Computed values

According to r2SCAN on r2SCAN+rVV10 geometries, a surface Zn atom (bonded to 3 F and O, and to O of the adsorbate; 1.2 Å below the adsorbate-free surface's top heavy atom) beside intact adsorbed HCOOH on fluorinated wurtzite-phase ZnO(10-10) carrying 11.9 F/nm² (surface coverage 0.75 nm⁻²) (remark: the surface is metastable, as it has a lower form; at best metastable, as a reacted form is lower) has a Zn Bader charge (ground state) of 1.46 e and a Bader charge on Zn in the core-hole state, including the charge of the hole of 2.08 e.
According to DFT (r2SCAN), a defect pair of Zn incorporated on the In sublattice and Hf incorporated on the In sublattice in bixbyite diindium trioxide (charge 0, on the In site with 6 O at 2.13 to 2.23 Å and the In site with 6 O at 2.18 Å, atom: Zn with 6 O at 2.11 to 2.34 Å, part of the defect) has a net Bader charge on Zn in the ground state of 1.36 e.
At the DFT (r2SCAN) level, vacancy-assisted Zn migration in NbN (niobium(III) nitride) (No. 187) (replacing niobium, with a niobium-site vacancy as its partner) shows a Bader charge on Zn at the saddle point of 0.96 e, a μ(Zn) at the transition state of 0.03 μB, a relaxation volume ΔV_rel at the transition state of -2.9 Å^3, a minimum Zn-N distance at the transition state of 2.23 Å and a minimum Zn-Nb distance at the transition state of 2.79 Å.
According to DFT (r2SCAN), Zn on Hf's site in amorphous Hf41Si11N48 (mean over sites) (remark: a learned potential made the glass) has an electrons lost by Zn according to Bader charge analysis of 0.72 e, a V_Bader(Zn) of 12.8 Å^3, a magnetic moment on Zn of 0 μB and a nearest-neighbour distance from Zn of 2.01 Å.
At the DFT (r2SCAN) level, vacancy-assisted Zn migration in TaB2 (tantalum diboride) (No. 191) (replacing tantalum, with a tantalum-site vacancy as its partner) shows a Bader charge of Zn in the lowest-energy configuration of 0.72 e, a Zn magnetic moment in the lowest-energy configuration of 0 μB, a ΔV_rel (ground state) of -2.7 Å^3 and a shortest Zn–B interatomic distance in the most stable configuration of 2.07 Å.
At the DFT (r2SCAN) level, Cl incorporated on the Se sublattice in zinc-blende ZnSe (No. 216) (charge +1, atom: Zn with 3 Se at 2.41 Å and 1 Cl at 2.63 Å, 2.6 Å from the defect) shows a net Bader charge on Zn in the ground state of 0.84 e and a Bader charge difference Δq of Zn (defective minus pristine crystal) of 0.04 e.